Simulation summary

At the GGA-PBEsol level, rhombohedral PdNi5Te6Se2 (R3m, #160) shows an E_f of -0.26 eV per atom.
According to r²SCAN, the (1 0 0) face of monoclinic W5Mo7 (C2/m, #12) (13.3 Å film) has a nearest-neighbor distance averaged over all atoms of 2.681 Å, a film thickness t from the outermost nuclear positions of 11.01 Å and a minimum interatomic distance of 2.650 Å.